Computed values

| formula | space group | system | theory | remark | result |
|---|---|---|---|---|---|
| BaN₂Zr | P4/nmm | S_N defect, site 2c at 0.25 0.25 0.68 | r2SCAN with HSE06 band edges | further charges may be stable | trap level Et − Ev (+1/0) 2.06 eV |
| Be₃O₄Zn | I-42m | - | r2SCAN | - | Kurtz–Perry effective second-harmonic generation coefficient dKP 0.12 pm/V; maximum SHG coefficient d for parallel pump and harmonic polarizations 0.16 pm/V; Miller coefficient 0.010 pm/V |
| B₂FeIr₅Mg₂ | P4/mbm | - | r2SCAN | - | boron electric field gradient (EFG) asymmetry parameter 0.18 |
| Ge₂SeTe | R-3m | - | HSE06+SOC | - | undoped electrical conductivity over relaxation time along the a axis at 300 K 0.00037 ×10¹⁸ per Ω m s; undoped electrical conductivity over relaxation time along the a axis at 600 K 0.11 ×10¹⁸ per Ω m s; undoped electrical conductivity over relaxation time along the a axis at 900 K 1.1 ×10¹⁸ per Ω m s; undoped electrical conductivity over relaxation time along the c axis at 300 K 0.00040 ×10¹⁸ per Ω m s; undoped electrical conductivity over relaxation time along the c axis at 600 K 0.11 ×10¹⁸ per Ω m s; undoped electrical conductivity over relaxation time along the c axis at 900 K 1.1 ×10¹⁸ per Ω m s |
| BiCaF₆ | R-3 | - | HSE06 | - | maximum absolute site-projected moment within Bi spheres 0.16 μ_B; maximum absolute site-projected moment within F spheres 0.12 μ_B |
| Ti5VGa3 | P63/mcm | - | r2SCAN+SOC | - | MAE per unit volume -0.0002 MJ/m³; MCA energy -0.0001 meV per magnetic atom |
| FeIrNb₁₄ | P4/mmm | - | r2SCAN+SOC | - | MAE per unit volume 0.025 MJ/m³; MCA energy 0.043 meV per magnetic atom |
| chalcopyrite N₂SnZn | - | Gd_Zn defect | r2SCAN with HSE06 band edges | further charges may be stable; 4f levels left out | trap level Et − Ev (+1/0) 1.17 eV; donor ionization energy (+1/0) 0.01 eV |
| CsAuI6 | P-1 | - | r2SCAN+rVV10 | - | absolute value of the nuclear quadrupole coupling constant of gold 167 MHz; position of the highest-frequency peak in the gold NQR spectrum 88.4 MHz |
| IrSr | Cmcm | iridium-193 Mössbauer spectra | r2SCAN | - | Ir Mössbauer ΔEQ -0.75 mm/s; Ir-site Vzz -4.27 ×10²¹ V/m²; iridium electric field gradient (EFG) asymmetry parameter 0.94 |
| HKO₃Se | P-1 | at 300 K | r2SCAN | - | four-phonon share of heat-carrying phonon scattering in per cent 14; percentage of κ_lat carried by phonon coherences 20 |
| FeCrO2F2 | Pmm2 | - | r2SCAN+SOC | - | MAE per unit volume 0.22 MJ/m³; MCA energy 0.046 meV per magnetic atom |